optPBE-vdW run on rhombohedral KNbO3 (remark: doubtful) finished: hole conductivity effective mass (directional harmonic mean) = 1.772 m_0
SevenNet-l3i5 (machine-learned potential) run on Ce6 Ir1 O12 (space group No. 148) finished: softest optical mode frequency at q = 0 (negative if unstable) = 90.28 cm^-1